- heavily selenium-doped GaSb (F-43m, 1.1×10²¹ dopant atoms/cm³ on 6.25% of the antimony sites), periodic array of neutral dopants, at the undoped r2SCAN+rVV10 lattice, no spin-orbit coupling: r2SCAN (remark: the same calculation in HSE06 missed its lab check) calculated bandgap shift of the undoped host with the same number of added electrons and a uniform compensating background 0.000 eV
- P6_3mc InN with a substitutional S_N concentration of 8.9×10²⁰ cm⁻³ (2.78% of N sites), periodic array of neutral dopants, at the undoped r2SCAN lattice, no spin-orbit coupling: LAK on r2SCAN geometries (remark: the same calculation in HSE06 missed its lab check) calculated bandgap shift of the undoped host with the same number of added electrons and a uniform compensating background -0.018 eV, absorption-edge blueshift for the pristine host with as many added electrons and a uniform compensating background 1.662 eV, m*$_{opt}$ (undoped host + jellium, same electron concentration) 0.413 mₑ, unscreened plasma energy ħω_p of the undoped host at the same electron density in jellium 1.72 eV
- In$_{2}$O$_{3}$:Br (Ia-3, 4.17% of O sites, [Br] = 1.9×10²¹ cm⁻³), periodic array of neutral dopants, at the undoped r2SCAN lattice, no spin-orbit coupling: LAK on r2SCAN geometries (remark: the same calculation in HSE06 missed its lab check) calculated bandgap shift of the undoped host with the same number of added electrons and a uniform compensating background -0.014 eV, absorption-edge blueshift for the pristine host with as many added electrons and a uniform compensating background 1.671 eV, m*$_{opt}$ (undoped host + jellium, same electron concentration) 0.462 mₑ, unscreened plasma energy ħω_p of the undoped host at the same electron density in jellium 2.39 eV
- GaAlAs$_{2}$:Se (P-4m2, [Se] = 6.8×10²⁰ cm⁻³, 3.12% of As sites), ordered alloy, periodic array of neutral dopants, at the undoped r2SCAN lattice, no spin-orbit coupling: TASK on r2SCAN geometries (remark: the same calculation in HSE06 missed its lab check) calculated bandgap shift of the undoped host with the same number of added electrons and a uniform compensating background -0.017 eV
- cerium-doped Zn$_{2}$SnO$_{4}$ (P$_{4122}$) with Ce substituting on 3.12% of Zn sites (7.7×10²⁰ cm⁻³), periodic array of neutral dopants, site beside 4 O, at the undoped r2SCAN lattice, no spin-orbit coupling: LAK on r2SCAN geometries (remark: the same calculation in HSE06 missed its lab check; the relaxation didn't fully converge) calculated bandgap shift of the undoped host with the same number of added electrons and a uniform compensating background -0.004 eV, absorption-edge blueshift for the pristine host with as many added electrons and a uniform compensating background 0.940 eV, m*$_{opt}$ (undoped host + jellium, same electron concentration) 0.399 mₑ, unscreened plasma energy ħω_p of the undoped host at the same electron density in jellium 1.63 eV
- Te-site-doped ZnTe (F-43m) with 5.6×10²⁰ Cl atoms per cm³ (3.12% of that sublattice), periodic array of neutral dopants, at the undoped r2SCAN+rVV10 lattice, no spin-orbit coupling: TASK on r2SCAN geometries (remark: the same calculation in HSE06 missed its lab check) calculated bandgap shift of the undoped host with the same number of added electrons and a uniform compensating background -0.024 eV, absorption-edge blueshift for the pristine host with as many added electrons and a uniform compensating background 0.506 eV, m*$_{opt}$ (undoped host + jellium, same electron concentration) 0.269 mₑ, unscreened plasma energy ħω_p of the undoped host at the same electron density in jellium 1.69 eV
- P6_3mc InN with a substitutional C_In concentration of 8.9×10²⁰ cm⁻³ (2.78% of In sites), periodic array of neutral dopants, at the undoped r2SCAN lattice, site symmetry m, no spin-orbit coupling: HSE06 on r2SCAN geometries (remark: this method missed its lab check) calculated bandgap shift of the undoped host with the same number of added electrons and a uniform compensating background -0.088 eV, absorption-edge blueshift for the pristine host with as many added electrons and a uniform compensating background 1.678 eV, m*$_{opt}$ (undoped host + jellium, same electron concentration) 0.381 mₑ, unscreened plasma energy ħω_p of the undoped host at the same electron density in jellium 1.80 eV
- InGaZnO4 (R3m) with Lu on 11.1% of the Zn sites (1.4×10²¹ cm⁻³), crystal with Ga and Zn in separate layers, periodic array of neutral dopants, at the undoped r2SCAN lattice, no spin-orbit coupling: TASK on r2SCAN geometries (remark: the same calculation in HSE06 missed its lab check) calculated bandgap shift of the undoped host with the same number of added electrons and a uniform compensating background -0.034 eV, absorption-edge blueshift for the pristine host with as many added electrons and a uniform compensating background 1.243 eV, m*$_{opt}$ (undoped host + jellium, same electron concentration) 0.473 mₑ, unscreened plasma energy ħω_p of the undoped host at the same electron density in jellium 1.99 eV
- InAlP$_{2}$:Cd (P-4m2, [Cd] = 6.8×10²⁰ cm⁻³, 6.25% of In sites), ordered alloy, periodic array of neutral dopants, at the undoped r2SCAN lattice, no spin-orbit coupling: HSE06 on r2SCAN geometries (remark: this method missed its lab check) calculated band-gap change ΔE$_{g}$ for jellium hole doping of the pure host to the same carrier concentration -0.005 eV, optical effective mass for the same hole doping modelled by a uniform neutralising background instead of dopants 0.621 mₑ, unscreened ħω_p (undoped host, same hole concentration in jellium) 1.23 eV
- GaN (P63mc) with Zr on 1.39% of the Ga sites (6.1×10²⁰ cm⁻³), periodic array of neutral dopants, at the undoped r2SCAN lattice, no spin-orbit coupling: r2SCAN (remark: the same calculation in HSE06 missed its lab check) calculated bandgap shift of the undoped host with the same number of added electrons and a uniform compensating background -0.012 eV, absorption-edge blueshift for the pristine host with as many added electrons and a uniform compensating background 1.079 eV, m*$_{opt}$ (undoped host + jellium, same electron concentration) 0.370 mₑ, unscreened plasma energy ħω_p of the undoped host at the same electron density in jellium 1.51 eV
- Sb-site-doped AlSb (F-43m) with 2.7×10²⁰ Si atoms per cm³ (1.56% of that sublattice), periodic array of neutral dopants, at the undoped r2SCAN+rVV10 lattice, no spin-orbit coupling: r2SCAN (remark: the same calculation in HSE06 missed its lab check) calculated band-gap change ΔE$_{g}$ for jellium hole doping of the pure host to the same carrier concentration 0.009 eV, optical effective mass for the same hole doping modelled by a uniform neutralising background instead of dopants 0.401 mₑ, unscreened ħω_p (undoped host, same hole concentration in jellium) 0.959 eV
- GaAlAs2 (P-4m2) with S on 6.25% of the As sites (1.4×10²¹ cm⁻³), ordered alloy, periodic array of neutral dopants, at the undoped r2SCAN lattice, no spin-orbit coupling: r2SCAN (remark: the same calculation in HSE06 missed its lab check) calculated bandgap shift of the undoped host with the same number of added electrons and a uniform compensating background -0.006 eV
- heavily silicon-doped BP (F-43m, 1.3×10²¹ dopant atoms/cm³ on 3.12% of the boron sites), periodic array of neutral dopants, at the undoped r2SCAN lattice, no spin-orbit coupling: TASK on r2SCAN geometries (remark: the same calculation in HSE06 missed its lab check) calculated bandgap shift of the undoped host with the same number of added electrons and a uniform compensating background -0.019 eV, m*$_{opt}$ (undoped host + jellium, same electron concentration) 0.386 mₑ, unscreened plasma energy ħω_p of the undoped host at the same electron density in jellium 2.19 eV
- heavily germanium-doped AlAs (F-43m, 1.4×10²¹ dopant atoms/cm³ on 6.25% of the arsenic sites), periodic array of neutral dopants, at the undoped r2SCAN lattice, no spin-orbit coupling: TASK on r2SCAN geometries (remark: the same calculation in HSE06 missed its lab check) calculated band-gap change ΔE$_{g}$ for jellium hole doping of the pure host to the same carrier concentration 0.056 eV, optical effective mass for the same hole doping modelled by a uniform neutralising background instead of dopants 0.579 mₑ, unscreened ħω_p (undoped host, same hole concentration in jellium) 1.80 eV
- heavily magnesium-doped AlP (F-43m, 1.5×10²¹ dopant atoms/cm³ on 6.25% of the aluminum sites), periodic array of neutral dopants, at the undoped r2SCAN lattice, no spin-orbit coupling: HSE06 on r2SCAN geometries (remark: this method missed its lab check) calculated band-gap change ΔE$_{g}$ for jellium hole doping of the pure host to the same carrier concentration 0.023 eV, optical effective mass for the same hole doping modelled by a uniform neutralising background instead of dopants 0.637 mₑ, unscreened ħω_p (undoped host, same hole concentration in jellium) 1.81 eV
- hexagonal wurtzite-phase CdSe, space group P6₃mc (No. 186), with Br on 6.25% of the Se sites (1.1×10^21 cm^-3), periodic array of neutral dopants, at the undoped r2SCAN+rVV10 lattice, no spin-orbit coupling: TASK on r2SCAN geometries (remark: the same calculation in HSE06 missed its lab check) calculated bandgap shift of the undoped host with the same number of added electrons and a uniform compensating background -0.087 eV, absorption-edge blueshift for the pristine host with as many added electrons and a uniform compensating background 1.340 eV, m*$_{opt}$ (undoped host + jellium, same electron concentration) 0.468 mₑ, unscreened plasma energy ħω_p of the undoped host at the same electron density in jellium 1.80 eV